Simulation summary

Within HSE, cubic AlAs(110) deposited on cubic CdS(110) (remark: this method missed its lab check) is found to have a conduction offset (film less substrate) of 0.85 eV.

3C-SiC(001) contacted by NbSi2 was studied in r²SCAN, where its interface energy equals 2.82 J/m².

cubic ZrIr3(110) covered by CsCl-type TiTc(110) was studied in r²SCAN+rVV10, where its work of separation equals 5.52 J/m², its shortest distance across equals 2.40 Å and its contact potential equals -0.25 eV.

Within r²SCAN+rVV10, Sn(100) on Ta-ended Ta2AlC(0001) (211 MAX structure) is found to have a work of separation of 3.28 J/m², a work of adhesion (at most twice the metal's surface energy) of 1.19 J/m², a contact angle of 0 degrees and a spacing of 2.35 Å.

body-centered cubic Li(110)/vacancy-ordered double perovskite Cs2ZrCl6(110) was studied in r²SCAN+rVV10 with HSE06 band edges (remark: this method failed a lab check: a barrier's change between two metals on one substrate), where its electron barrier equals 0.36 eV and its hole barrier equals 4.57 eV.

Bi substituting for Si at the β-Si3N4/Si(111) interface (1.95×10¹⁴ cm⁻²) was studied in r²SCAN (remark: a nearly equal site gives another shift; an idealized interface; this method failed its lab check), where its segregation energy (from the interior of Si) equals -0.69 eV, its segregation energy (from the interior of β-Si3N4) equals -6.76 eV, its partition energy (inside β-Si3N4 less inside Si) equals 6.07 eV and its potential step from the dopant (rise of Si3N4's bands against Si's) equals 0.40 eV.

Within r²SCAN+rVV10, monazite-structured LaPO4(010) with a Pd(111) overlayer (remark: this method failed a lab check: a work of adhesion's change between two substrates) is found to have a work of separation of 0.72 J/m², a work of adhesion (at most twice the metal's surface energy) of 0.72 J/m² and a contact angle of 128 degrees.

Within r²SCAN, Si(001) contacted by HfSi, with Te segregated at the interface is found to have an interface energy of 1.71 J/m².

hexagonal AgCoO2(0001) covered by MgCu2-type YNi2(111) was studied in r²SCAN+rVV10, where its shortest distance across equals 2.21 Å and its interface dipole equals -0.42 eV.

orthorhombic FeSe2(001) covered by rhombohedral MoS2(0001) was studied in r²SCAN+rVV10, where its work of separation equals 0.33 J/m², its shortest distance across equals 3.16 Å and its interface dipole equals 0.15 eV.

Within r²SCAN+rVV10 with HSE06 band edges, P63/mmc La(0001) on Fd-3m C(111) (remark: this method failed a lab check: a barrier's change between two metals on one substrate) is found to have an electron barrier of 4.07 eV and a hole barrier of 1.23 eV.

B1 MgO(100) deposited on orthorhombic Al4CO4(010) was studied in r²SCAN+rVV10 with HSE06 band edges, where its valence offset (film less substrate) equals 0.53 eV and its conduction offset (film less substrate) equals 2.01 eV.

Within r²SCAN+rVV10, body-centered cubic W(110) covered by cubic La2O3(110) (remark: carriers leaked into the film; an idealized interface; this method failed its lab check) is found to have an inverse interface capacitance with frozen ions of -2.9 m²/F and an added equivalent oxide thickness with frozen ions of -1.0 Å.

AlGaN2(0001) contacted by TaB2 was studied in r²SCAN with HSE06 band edges (remark: this method failed its lab check), where its electron barrier equals 2.49 eV and its hole barrier equals 1.69 eV.

Within r²SCAN+rVV10 with HSE06 band edges, W(110) on NaTaO3(001) (orthorhombic perovskite structure) is found to have an electron barrier of 0.24 eV.

Within r²SCAN, Si(001) contacted by PtSi, with Au segregated at the interface is found to have an interface energy of 0.79 J/m².